Fe on N's site in free-standing monolayer h-BN; dielectric-dependent range-separated hybrid r2SCAN (remark: such values missed their lab check); charge-state transition level (2+/+) referenced to the VBM -0.04 eV; vacuum-referenced (+2/+1) charge transition level -7.89 eV; charge-state transition level (+/0) referenced to the VBM 3.07 eV; vacuum-referenced (+1/0) charge transition level -4.78 eV; acceptor ionization energy (0/-) 5.82 eV; vacuum-referenced (0/-1) charge transition level -2.02 eV
GaN, Be_Ga–V_Ga, spin magnetic moments of 2 and 1 μB in charge states -2 and -3, respectively; DD-r2SCAN (remark: the pair isn't bound at some charges); charge-state transition level (2-/3-) referenced to the VBM 2.45 eV; charge-state transition level (2-/3-) under the CBM 1.24 eV
baddeleyite (ZrO2), point defect As_Zr, spin magnetic moments of 1 and 0 μB in charge states -2 and -3, respectively; HISS (remark: one charge is never the lowest (negative U); the same atoms are lower as another defect; this method missed its lab check); charge-state transition level (2-/3-) referenced to the VBM 5.64 eV; charge-state transition level (2-/3-) under the CBM 0.50 eV
GaAl3P4 (#215), point defect Co_Ga, atomically ordered alloy; hybrid DFT (HSE06) (remark: less sure for a partly filled d or f shell; this method missed its lab check); acceptor ionization energy (0/-) 0.32 eV; charge-state transition level (0/-) under the CBM 1.98 eV
alpha-Al2O3 (#167), Cl_O–Cl_O, ground-state structure at each charge state q; DFT (r2SCAN) (remark: not checked against measurements); charge-state transition level (2+/0) referenced to the VBM 6.33 eV; d(E_T − E_V)/dp, +2/0 level 21 meV/GPa; d(E_C − E_T)/dp, +2/0 level 29 meV/GPa
adsorbed Cl atom on free-standing monolayer 2H-WSe2 under 2% biaxial compressive strain; dielectric-dependent range-separated hybrid r2SCAN (remark: such values missed their lab check); acceptor ionization energy (0/-) 1.00 eV; charge-state transition level (0/-) under the CBM 1.67 eV; vacuum-referenced (0/-1) charge transition level -4.70 eV
cubic Sc2O3 (Ia-3), Mg on Sc's site next to a vacancy of Sc, in its lowest form at each charge; DFT (r2SCAN) (remark: the spin is unsure; its two charges lie on unlike sites or axes; not checked against measurements); acceptor ionization energy (0/-) 0.65 eV; d(E_T − E_V)/dp, 0/-1 level 2 meV/GPa; d(E_C − E_T)/dp, 0/-1 level 7 meV/GPa
zinc-blende ZnS (F-43m), S on Zn's site, net spin 0 μB at charge +2 and 1 μB at charge +1; HISS (remark: the spin is unsure; this method missed its lab check); charge-state transition level (2+/+) referenced to the VBM 0.56 eV; charge-state transition level (2+/+) under the CBM 3.36 eV